Simulation summary

[Hf(HPO4)(OH)4(H2O)]²⁻(aq) (octahedral, singlet, ligand bound by 1 phosphoryl O, protonated at phosphoryl O; ligand, in any protonation state: phosphate) was studied in B3LYP-D4/C-PCM with no outer waters, where its bond length from Hf to the ligand's phosphoryl O equals 2.139 Å, its shortest hafnium–hydroxide bond length equals 2.036 Å, its longest Hf–OH bond length equals 2.125 Å and its Hf–OH2 bond length equals 2.353 Å.